Lu<sub>2</sub>Pt in No. 62, r2SCAN structure, axes b < a < c by r2SCAN+SOC => ballistic conductance per unit area across the (111) plane 0.321 ×10¹⁵ S/m²
CH<sub>3</sub>C(O)OOH + Si(OH)(SiH<sub>3</sub>)<sub>2</sub>(OSiH<sub>3</sub>) reaction yielding CH<sub>3</sub>COOH + Si(OH)(SiH<sub>3</sub>)(OSiH<sub>3</sub>)<sub>2</sub> in water, undissociated molecules at 1 mol/L in pure water, no explicit solvent by ωB97M-V/SMD//B3LYP-D4 (remark: checked against only a few measurements) => Gibbs free energy of reaction at 25 °C -549.6 kJ mol⁻¹, ΔE<sub>rxn</sub> (electronic) -557.8 kJ mol⁻¹
TiN (100), bare, reaction [C4H9S]* + Ru(dmbd)(CO)3 → [C4H9S]Ru(dmbd)(CO)2* + CO (Ru(dmbd)(CO)3 = tricarbonyl(2,3-dimethylbutadiene)ruthenium) at a full inhibitor layer of butanethiol (bound by BuSH → C4H9S* + ½ H2; 5.6 per nm²), 1.78 nm² cell by optB88-vdW//r2SCAN+rVV10 (remark: not checked against measurements; from a constrained structure, not a true saddle; its electronic state is in doubt; the reference layer relaxed to a lower form) => E<sub>a</sub> from the adsorbed state 5.26 eV
interstitial H2O (molecular or as 2 OH) in low-density amorphous InGaZnO<sub>4</sub> (ρ = 5.53 g/cm³) by HSE06 (remark: a learned potential made the glass; not checked against measurements, and a related check on crystals missed) => standard deviation over sites beside voids of the energy as two hydroxyls less that as the whole molecule 0.27 eV
wurtzite ZnO in P63mc, interstitial H, charge +1, no free-carrier scattering, 1e20 defects/cm³, 300 K, relaxation-time approximation by PBEsol (partly with r2SCAN force constants) + T-matrix and Boltzmann transport (remark: the same calculation in r2SCAN missed its lab check on dopants that give free carriers; the defect's scattering is probably a little low; rough, as an atom is too loosely held to be harmonic) => frequency below which phonons carry 50% of the heat 2.3 THz, phonon mean free path at 50% cumulative thermal conductivity 57 nm
freestanding (100)-oriented nonpolar Pbcn ZrO<sub>2</sub> thin film with a thickness of 6 cation layers, indexed on a 5.0 × 5.6 × 5.2 Å cell, in-plane lattice relaxed, with areas as cut, bare by r2SCAN on r2SCAN+rVV10 geometries (remark: not checked against measurements) => ΔE<sub>bulk</sub> of the parent phase relative to the m-phase (P21/c) 125.9 meV per cation
gas-phase reaction PH2(tBu) + NH3 → PH2(NH2) + isobutane by PBE0-D3(BJ) => absolute wavenumber of the transition state's imaginary normal mode 644 cm⁻¹, N-H distance of the breaking bond at the TS 1.090 Å, P-C distance of the breaking bond at the TS 2.484 Å, transition-state C-H bond length (bond being formed) 1.751 Å, transition-state P-N bond length (bond being formed) 1.867 Å
gas-phase dissociative electron attachment e⁻ + Ti(NEtMe)2 → Ti(NEtMe)⁻ + NEtMe by B2GP-PLYP-D3(BJ)//ωB97X-D3(BJ) (remark: not checked against measurements) => thermochemical threshold at 0 K 2.98 eV
amorphous phase of In-Ga-Zn-O with 2:1:2 cation stoichiometry, O atom (bonded to 2 In and 2 Zn at 1.90 to 2.29 Å), defect-free, quenched sample 1 by HSE06 on r2SCAN geometries (remark: such values missed their lab check; a learned potential made the glass) => ¹⁷O quadrupole coupling constant (C_Q) 2.20 MHz
amorphous AlN, reaction Al-N + NH3 → Al-NH2 + H-N of one molecule with one Al-N bond, at one 1.86 Å bond picked for a low product, with the attacked Al bonded to 4 N, and the leaving N to 4 Al at angles of 94°, 101° and 139° to the bond, in the product by r2SCAN+rVV10 (remark: a learned potential made the glass; other bonds change too; the attacked bond doesn't fully break) => net Bader charge of the aluminum atom under attack 2.43 e, atoms-in-molecules (AIM) net charge of the leaving nitrogen -2.03 e, Bader charge on the N atom of the molecule -1.63 e, Bader charge on the transferred H atom 0.35 e
isolated P⁰–Kr⁰ atom pair, lowest electronic state found, spin-unrestricted by scalar-relativistic r2SCAN => expectation value of the total spin-squared operator S² at r = 0.2 Å 0.75, expectation value of the total spin-squared operator S² at r = 0.25 Å 3.75, expectation value of the total spin-squared operator S² at r = 0.3 Å 3.76, expectation value of the total spin-squared operator S² at r = 0.35 Å 3.76, expectation value of the total spin-squared operator S² at r = 0.4 Å 3.76, expectation value of the total spin-squared operator S² at r = 0.45 Å 3.75
MoO<sub>2</sub>(NH<sub>2</sub>)Cl_ads + H_ads → MoO<sub>2</sub>(NH<sub>2</sub>)_ads + HCl_ads on Mo<sub>2</sub>N(001) (β phase, Mo/N-terminated) by harmonic transition-state theory on RPBE//rev-vdW-DF2 (remark: probably too high; only an estimate, as no saddle converged) => log10 k<sub>fwd</sub> (s⁻¹ per site, unit coverages) at 200 °C -9.4, log10 k<sub>fwd</sub> (s⁻¹ per site, unit coverages) at 300 °C -5.1, log10 k<sub>fwd</sub> (s⁻¹ per site, unit coverages) at 400 °C -2.1, common logarithm of the rate constant of the back reaction in s⁻¹ per site, at 300 °C and unit coverages 13.0
Si(100)-(2×1), with one H on each dimer atom, band of the skeletal bend at B bonded to two Cl and Si (mixed with the skeletal bend at Si bonded to B and three Si; motion of the slab's own bonds; one mode per cell) at the reacting site after the step Si-H* + BCl3 → Si-BCl2* + HCl, 1.2 nm² cell by r2SCAN+rVV10 (remark: not checked against measurements; this method's intensities are noisy on Si and Ge, and weak ones by twofold or more; the product may have lower forms; less sure, as it couples to atoms that were held) => infrared intensity per cell for polarization perpendicular to the surface 0.1 km/mol
tantalum diboride in No. 191, point defect H<sub>i</sub>, most stable site, H next to 2 B and 3 Ta, H taken from H2 gas by r2SCAN (remark: not checked against measurements; the real crystal is probably full of vacancies, unlike this ideal one) => energy of solution ΔE<sub>sol</sub> (ZPE not included) 2.68 eV, heat of solution with zero-point correction 2.77 eV
gaseous LaCl2(NHMe), name: dichloro(methylamido)lanthanum by ωB97X-D3(BJ) => zero-point energy correction 1.494 eV
amorphous indium-gallium oxide (1:1 In:Ga), O atom (bonded to 2 In and 1 Ga; 3.40 Å from the defect) at interstitial H (charge +1; as a hydroxyl; nearest metals In at 2.7 Å, In at 2.7 Å, In at 2.7 Å, Ga at 3.0 Å and In at 3.3 Å) by HSE06 on r2SCAN geometries (remark: such values missed their lab check; a learned potential made the glass) => ¹⁷O quadrupole coupling constant (C_Q) 5.73 MHz